At the r²SCAN with HSE06 band edges level, NiP on AlGaN2(10-10) (remark: this method failed its lab check) shows an electron barrier of 1.90 eV and a hole barrier of 2.28 eV.